Simulation summary

YNiAg (No. 63), lattice fixed to that of YPtAg / r²SCAN+rVV10 / calculated band gap 0.00 eV
MgCdO2 (No. 166) / r2SCAN meta-GGA / shear modulus (Hill average) 77.62 GPa / Young's modulus (Hill average) 199.7 GPa / elastic constant C11 259.6 GPa / elastic constant C12 96.86 GPa / elastic constant C13 98.55 GPa